Calculations on Se substituting for F in L-SbOF (Pnma) (1 in 8) with PBE+D3(BJ) yield a M_tot per cell of 1 Bohr magnetons and a largest local magnetic moment (spin contribution) of 0.383 Bohr magnetons.

Calculations on a silicon-for-aluminum substitution (SiAl) in ordered Ga0.5Al0.5P (I-42d) (1 in 8) with DFT-PBEsol yield a substitution energy of 1.50 eV.